formula  case  theory  remark  result
CHCC* → CH* + C2* on Al/Co-terminated CoAl(110)  -  harmonic transition-state theory on RPBE//rev-vdW-DF2  the program warned about an electronic state; the barrier may be too low, as DFT didn't follow the whole path  log₁₀(k_−1/s⁻¹), reverse step, per site with θ = 1 for each reacting adsorbate, T = 300 °C 6.0
α-Al2O3  vanadium substituting for aluminum, each chemical potential set to the energy per atom of the pure element  rev-vdW-DF2 with HSE06 band edges  not checked against measurements  energy of defect formation with the Fermi level at the gap centre 2.79 eV; defect charge state q (EF at midgap) 0.00 e
single Co adatom on bare CoSi2(111), ending in a Si-Co-Si trilayer  -  r²SCAN+rVV10  -  d_min(adatom–Si) at the lowest-energy adsorption site 2.26 Å; adsorption height at the most stable site, measured from the clean surface's topmost atom 0.63 Å; Bader charge at the preferred adsorption site 0.01 e; absolute Hirshfeld spin moment of the adatom at its most stable site 1.68 μ_B
Σ67 (972)[-111] symmetric tilt grain boundary in fcc Rh  -  DFT (r2SCAN)  -  d_min(Rh-Rh) 2.35 Å